First-principles data

Formula	Symmetry	System	Method	Mean change in bond length after relaxation, relative to the as-cut structure [%]	Greatest width of the nanowire between atomic centres [angstrom]
tantalum metal (Ta)	Im-3m, cubic	unsupported Ø 1.97 nm nanowire with [111] axial orientation, made, 48 atoms per unit cell	r2SCAN meta-GGA	-1.3	18.4